DFT results

Within r2SCAN, the complex formed by a missing carbon atom and an interstitial hydrogen atom in 4H-SiC (4H polytype, charge -1, C1 symmetry, atom: the defect's H, with 2 Si as neighbours) is found to have a Si–H–Si bond angle of 167 degrees.
Within r2SCAN, P on Si's site next to interstitial H in HfSiO4 (I41/amd) (charge -2, C1 symmetry, atom: the defect's H, with 2 Si as neighbours) (remark: the structure may be metastable in r2SCAN) is found to have a Si–H–Si bond angle of 157 degrees.
Within r2SCAN, interstitial Fe next to interstitial H in diamond cubic Si (Fd-3m) (charge +1, Cs symmetry, atom: the defect's H, with 2 Si as neighbours) is found to have a Si–H–Si bond angle of 101 degrees.